DFT results

[r²SCAN] Y7ScSi8 [Pmm2], middle pair: shortest Sc–Sc distance = 4.250 Å